DFT results

r²SCAN run on P segregated at the Σ9 (221)[1-10] symmetric tilt grain boundary in fcc Rh, substituting on the most compressed Rh site, one solute atom per 0.87 nm² (remark: this method missed its lab check) finished: solute segregation energy, referenced to a substitutional site in bulk Rh (negative values favour segregation) = -0.09 eV